Calculated properties

PBE0 gives a neutral vacancy on the cobalt sublattice (V(Co)) in NaLaCoWO6 (P2_1/m, #11) (40-atom supercell) a computed E_LUMO − E_HOMO of 0.713 eV, a M_tot per cell of 11 μB and a maximum site-projected spin moment of 3.170 μB. DFT (PBEsol) gives Ni substituting for Al in Ca4Al6O13 (I-43m) (1 in 12) a computed E_LUMO − E_HOMO of 1.111 eV. DFT (PBEsol) predicts that a neutral nitrogen-on-arsenic antisite (N(As)) (site 1 of 2) in InGa2N2As (P3m1, #156) (48-atom supercell) has a computed E_LUMO − E_HOMO of 0.000 eV. optB88-vdW gives sulfur replacing arsenic (S(As)) (site 2 of 4) in BaIn2As2 (P2/m, #10) (1/16 substitution) a computed E_LUMO − E_HOMO of 0.000 eV.